Ca2TiGeO6 (I4/m) / MACE-MPA-0 (machine-learned potential) (remark: doubtful: the cell and its end members may not have kept one structure) / alloy formation enthalpy from the I4/mcm parent compounds CaTiO3 and CaGeO3 -23.00 meV/atom